Simulation summary

| compound | space group | system | method | theoretical band gap E_g [eV] |
|---|---|---|---|---|
| SrCaMgP2 | - | slab model of the (110) surface, about 8 Å thick (on the ordered crystal's own axes), with Ba for the outermost Ca | DFT-LDA | 0.71 |
| CuNb2Se6 | C2/m | sheet, 1 layer | r2SCAN+D3(BJ) | 0.00 |
| HfCrSi | Pnma, No. 62 | (010) face, 6.8 Å film | optB86b-vdW | 0.00 |
| CoNiCu4 | P3m1, No. 156 | (11-20) face, 7.5 Å film | BEEF-vdW | 0.00 |
| Mg5Ni | P4/mmm, No. 123 | (101) face, 9.0 Å film | HISS | 0.00 |
| RuCoNi | I4mm, No. 107 | (110) face, 10.8 Å film | HSE03 | 0.00 |
| BiF2Cl | Cmcm | (001) surface, 3.6 Å film | HSE06 hybrid DFT | 4.42 |
| Au5Ag2In3 | C2/c | (001) surface, 5.2 Å film | HSE06 hybrid DFT | 0.00 |
| Ba3Sr4 | I4/mmm | (101) surface, 4.7 Å film | vdW-DF3-opt1 | 0.00 |
| RhPd4Zn5 | P4/mmm, No. 123 | - | DFT-LDA | 0.00 |
| Zr2NbAg | P4/mmm, No. 123 | (110) face, 4.8 Å film | r2SCAN meta-GGA | 0.00 |
| CaNi4Ge6 | I-42m, No. 121 | (100) face, 9.4 Å film | HSE06 hybrid DFT | 0.00 |
| Mg2Zn3Se2Te3 | R3m, No. 160 | (11-20) face, 4.3 Å film | HSE06 hybrid DFT | 3.02 |
| Hf4SbAsP2 | P-6m2, No. 187 | (11-20) face, 5.6 Å film | HSE06 hybrid DFT | 0.00 |
| Sn2Si5C | Pm | - | HSE06 hybrid DFT | 0.00 |
| In2Ga3P4As | Cm, No. 8 | (010) face, 6.0 Å film | HISS+SOC | 1.34 |
| TaMo10 | C2/m, No. 12 | (110) face, 4.1 Å film | rev-vdW-DF2 | 0.00 |
| Mg5Zn | R32, No. 155 | (10-10) face, 7.7 Å film | HISS | 0.00 |
| Ba2MgAsSb | Cmc21 | (100) surface, 4.7 Å film | HSE06 hybrid DFT | 1.45 |
| CaYIr2Ga | Imm2, No. 44 | (100) face, 10.1 Å film | HSE06 hybrid DFT | 0.00 |
| RuCu2Al3 | P4/mmm, No. 123 | - | HSE06 hybrid DFT | 0.00 |
| Ti5MnRh4 | P4/mmm, No. 123 | (110) face, 4.2 Å film | HSE06 hybrid DFT | 0.00 |
| ThN (thorium nitride) | - | slab model of the (001) surface, about 13 Å thick, with Zr for the outermost Th | HISS | 0.00 |
| RuPt | P-6m2, No. 187 | (11-20) face, 6.9 Å film | r2SCAN meta-GGA | 0.00 |